Simulation summary

formula  space group  theory  result
Rh2TiIn  P4/mmm  r2SCAN meta-GGA  interband ε2 (0.5 eV) 31; interband ε2 (0.75 eV) 25; interband ε2 (1 eV) 19; interband ε2 (1.25 eV) 19; interband ε2 (1.5 eV) 15; interband ε2 (2 eV) 20
PtBe12  I4/mmm  r2SCAN meta-GGA  elastic constant (C11) 335 GPa; elastic constant (C12) 59.0 GPa; elastic constant (C13) 29.8 GPa; elastic constant (C33) 334 GPa; elastic constant (C44) 41.8 GPa; elastic constant (C66) 129 GPa
La6AgTe5  C2/m  r2SCAN+rVV10  nearest neighbours (Ag–La) 3.15 Å; nearest neighbours (La–Te) 3.22 Å
CoRh2Te6  C2/m  r2SCAN+rVV10  interband ε2 (3 eV) 12; interband ε2 (5 eV) 5.6